Calculated properties

AMSET (r2SCAN's bands fitted to HSE06's, with spin-orbit coupling) gives Ca4SbBr5 (space group P2/m) an AMSET-calculated mobility at room temperature for a hole concentration of 10¹⁹ cm⁻³ of 14 cm2/V·s.